DFT results

a 5-atom Co cluster on bare IrO2(110), lowest form found, unreacted with the surface
functional: RPBE
remark: the same calculation in r2SCAN+rVV10 missed its lab check; rests on an intact structure that is metastable against reacting with the surface; the thin slab distorts
energy to split into adsorbed clusters of 3 and 2 atoms: 1.03 eV

5-atom rhodium cluster on the α-cristobalite SiO₂(101) surface functionalized with 4.9 NH₂ groups per nm², most favorable adsorption geometry found, cluster unreacted with the surface
functional: rev-vdW-DF2
remark: the same calculation in r2SCAN+rVV10 missed its lab check; rests on an intact structure that is metastable against reacting with the surface; the surface is metastable, as it has a lower form
energy to split into adsorbed clusters of 3 and 2 atoms: 2.08 eV